First-principles data

the gas-phase dissociative ionization e⁻ + CuCp(PF3) → CuCp + PF3⁺ + 2 e⁻ by B2GP-PLYP-D3(BJ)//ωB97X-D3(BJ) (remark: not checked against measurements) => thermodynamic threshold energy at 0 K 13.34 eV
the gas-phase dissociative electron attachment e⁻ + ZrCp2Cl2 → ZrCp2Cl⁻ + Cl by B2GP-PLYP-D3(BJ)//ωB97X-D3(BJ) (remark: not checked against measurements; a ground state's spin is unsure) => thermodynamic threshold energy at 0 K 3.91 eV